Computed values

DFT-r2SCAN predicts that a Zn atom (bonded to 4 O; 3.39 Å from the defect) at an O vacancy (charge 0; the missing O was bonded to 1 Ga and 3 Zn; nearest metals Ga at 1.4 Å, Zn at 1.7 Å, Zn at 2.0 Å, Zn at 2.3 Å and Zn at 3.4 Å) in amorphous gallium-zinc oxide (1:5 Ga:Zn) (remark: such values missed their lab check; a learned potential made the glass) has a ⁶⁷Zn quadrupole coupling constant (C_Q) of -11.1 MHz and an asymmetry parameter η of the electric field gradient tensor of 0.44. DFT-r2SCAN gives a Zn atom (bonded to 4 O; 4.00 Å from the defect) at interstitial H (charge +1; as a hydroxyl; nearest metals Zn at 2.4 Å, Zn at 2.4 Å, Zn at 2.5 Å, Ga at 2.6 Å and Zn at 2.6 Å) in amorphous In-Ga-Zn-O (In:Ga:Zn = 1:3:6) (remark: such values missed their lab check; a learned potential made the glass) a ⁶⁷Zn quadrupole coupling constant (C_Q) of -14.6 MHz and an asymmetry parameter η of the electric field gradient tensor of 0.18. r²SCAN with semicore states predicts that a Zn atom (bonded to 4 O at 1.92 to 2.16 Å) in amorphous In-Zn oxide (In:Zn = 2:1) (defect-free, quenched sample 3) (remark: such values missed their lab check; a learned potential made the glass) has a ⁶⁷Zn quadrupole coupling constant (C_Q) of 30.8 MHz. HSE06 on r²SCAN geometries predicts that a Zn atom (with a share of the trapped electrons; neighbours O at 1.95 and 2.04 Å; H at 1.74 Å; nearest metal In at 2.57 Å; 1.15 Å from the defect) at an O vacancy holding one H (charge -1; as H on metal; the missing O was bonded to 1 In and 2 Zn; nearest metals Zn at 1.2 Å, In at 1.8 Å, Zn at 2.0 Å, Zn at 3.2 Å and Zn at 3.3 Å) in amorphous In-Ga-Zn oxide (In:Ga:Zn = 2:1:3) (remark: such values missed their lab check; a learned potential made the glass; it may ionize in a larger cell; metals trap two of the electrons, and in HSE06 such forms are almost never as stable as charge +1) has a ⁶⁷Zn quadrupole coupling constant (C_Q) of -18.1 MHz and an asymmetry parameter η of the electric field gradient tensor of 0.26. DFT-r2SCAN gives a Zn atom (bonded to 4 O; 3.76 Å from the defect) at an O vacancy holding one H (charge +1; as H on metal; the missing O was bonded to 2 In and 2 Zn; nearest metals Zn at 1.9 Å, In at 2.2 Å, In at 2.4 Å, Zn at 2.7 Å and Zn at 3.6 Å) in amorphous indium-zinc oxide (1:5 In:Zn) (remark: such values missed their lab check; a learned potential made the glass) a ⁶⁷Zn quadrupole coupling constant (C_Q) of 14.1 MHz and an asymmetry parameter η of the electric field gradient tensor of 0.45. HSE06 on r²SCAN geometries gives a Zn atom (bonded to 4 O; 3.67 Å from the defect) at an O vacancy (charge +2; the missing O was bonded to 1 Ga and 3 Zn; nearest metals Ga at 2.1 Å, Zn at 2.2 Å, Zn at 2.3 Å, Zn at 2.4 Å and Zn at 3.7 Å) in amorphous gallium-zinc oxide (1:1 Ga:Zn) (remark: such values missed their lab check; a learned potential made the glass) a ⁶⁷Zn quadrupole coupling constant (C_Q) of 32.9 MHz. LAK on r²SCAN geometries predicts that a Zn atom (bonded to 3 O; to 4 O without the defect; 2.66 Å from the defect) at an O vacancy holding one H (charge +1; as H on metal; the missing O was bonded to 4 Zn; nearest metals Zn at 1.7 Å, Zn at 2.0 Å, Zn at 2.2 Å, Zn at 2.7 Å and Zn at 3.2 Å) in amorphous gallium-zinc oxide (1:2 Ga:Zn) (remark: such values missed their lab check; a learned potential made the glass) has a ⁶⁷Zn quadrupole coupling constant (C_Q) of 42.1 MHz. LAK on r²SCAN geometries gives a Zn atom (bonded to 4 O; 3.48 Å from the defect) at interstitial H (charge -1; as H on metal; nearest metals Zn at 1.8 Å, Ga at 1.8 Å, Zn at 2.2 Å, Zn at 2.5 Å and Zn at 2.7 Å) in amorphous In-Ga-Zn-O (In:Ga:Zn = 1:1:4) (remark: such values missed their lab check; a learned potential made the glass; usually not the lowest form at this charge; the sign means little, as η is near 1) a ⁶⁷Zn quadrupole coupling constant (C_Q) of -13.1 MHz. LAK on r²SCAN geometries gives a Zn atom (bonded to 4 O; 3.36 Å from the defect) at an O vacancy holding one H (charge -1; as H on metal; the missing O was bonded to 1 Ga and 2 Zn; nearest metals Zn at 1.2 Å, Zn at 1.8 Å, Ga at 1.9 Å, Zn at 3.3 Å and Ga at 3.8 Å) in low-density a-InGaZnO$_4$ (ρ = 5.53 g/cm³) (remark: such values missed their lab check; a learned potential made the glass; it may ionize in a larger cell; metals trap two of the electrons, and in HSE06 such forms are almost never as stable as charge +1; the sign means little, as η is near 1) a ⁶⁷Zn quadrupole coupling constant (C_Q) of -16.9 MHz. r²SCAN with semicore states predicts that a Zn atom (bonded to 4 O at 1.96 to 2.04 Å) in amorphous indium-zinc oxide (1:3 In:Zn) (sample 7, generated by quenching, no defect introduced) (remark: such values missed their lab check; a learned potential made the glass) has a ⁶⁷Zn quadrupole coupling constant (C_Q) of 14.6 MHz. DFT-r2SCAN predicts that a Zn atom (bonded to 4 O; 3.84 Å from the defect) at an O vacancy holding two H (charge +2; as one H on metal and a hydroxyl; the missing O was bonded to 2 Ga and 2 Zn; nearest metals Zn at 1.5 Å, Ga at 1.9 Å, Zn at 2.2 Å, Ga at 2.3 Å and Ga at 3.3 Å) in amorphous In-Ga-Zn oxide (In:Ga:Zn = 1:3:2) (remark: such values missed their lab check; a learned potential made the glass; the sign means little, as η is near 1) has a ⁶⁷Zn quadrupole coupling constant (C_Q) of 29.8 MHz and an asymmetry parameter η of the electric field gradient tensor of 0.99. HSE06 on r²SCAN geometries predicts that a Zn atom (bonded to 4 O; 3.50 Å from the defect) at an O vacancy holding two H (charge +2; as one H on metal and a hydroxyl; the missing O was bonded to 3 In; nearest metals In at 2.1 Å, In at 2.1 Å, In at 2.2 Å, In at 3.0 Å and In at 3.5 Å) in amorphous In-Ga-Zn-O (In:Ga:Zn = 4:1:1) (remark: such values missed their lab check; a learned potential made the glass; the structure isn't a minimum in HSE06) has a ⁶⁷Zn quadrupole coupling constant (C_Q) of -24.6 MHz. LAK on r²SCAN geometries predicts that a Zn atom (neighbours O at 2.01, 2.02, 2.04, 2.15 and 2.22 Å; nearest metal Ga at 2.96 Å; 3.84 Å from the defect) at an O vacancy (charge +2; the missing O was bonded to 1 In and 2 Ga; nearest metals Ga at 1.7 Å, In at 2.3 Å, Ga at 2.9 Å, Ga at 3.0 Å and In at 3.5 Å) in amorphous In-Ga-Zn-O (In:Ga:Zn = 3:2:1) (remark: such values missed their lab check; a learned potential made the glass) has a ⁶⁷Zn quadrupole coupling constant (C_Q) of 19.7 MHz and an asymmetry parameter η of the electric field gradient tensor of 0.79. LAK on r²SCAN geometries predicts that a Zn atom (bonded to 4 O; 2.75 Å from the defect) at an O vacancy holding two H (charge +2; as one H on metal and a hydroxyl; the missing O was bonded to 3 In; nearest metals In at 1.9 Å, In at 2.3 Å, In at 2.7 Å, Zn at 3.3 Å and Zn at 3.4 Å) in amorphous indium-zinc oxide (1:1 In:Zn) (remark: such values missed their lab check; a learned potential made the glass; includes a lasting rearrangement of the glass) has a ⁶⁷Zn quadrupole coupling constant (C_Q) of 24.3 MHz. DFT-r2SCAN predicts that a Zn atom (bonded to 4 O; 3.42 Å from the defect) at interstitial H (charge -1; as H on metal; nearest metals Zn at 1.7 Å, Ga at 1.7 Å, Zn at 2.6 Å, Ga at 3.2 Å and In at 3.3 Å) in amorphous In-Ga-Zn-O (In:Ga:Zn = 1:1:2) (remark: such values missed their lab check; a learned potential made the glass; usually not the lowest form at this charge; includes a lasting rearrangement of the glass) has a ⁶⁷Zn quadrupole coupling constant (C_Q) of -18.3 MHz and an asymmetry parameter η of the electric field gradient tensor of 0.59. LAK on r²SCAN geometries predicts that a Zn atom (bonded to 5 O; to 6 O without the defect; 2.34 Å from the defect) at an O vacancy (charge 0; the missing O was bonded to 2 Ga and 1 Zn; nearest metals Ga at 1.5 Å, Ga at 1.5 Å, Zn at 2.3 Å, Ga at 2.9 Å and Ga at 3.3 Å) in amorphous gallium-zinc oxide (2:1 Ga:Zn) (remark: such values missed their lab check; a learned potential made the glass) has a ⁶⁷Zn quadrupole coupling constant (C_Q) of 15.2 MHz.